Simulation summary

| Formula | Space group | Functional | Remark | Result |
|---|---|---|---|---|
| NbZr2SiO8 | I-4, #82 | GGA-PBE | doubtful | density of states within about 0.4 eV of the Fermi energy 0.312 states/eV per atom |
| MoSeTe | P6_3mc, #186 | PBE+D3(BJ) | - | calculated min. direct gap 1.300 eV |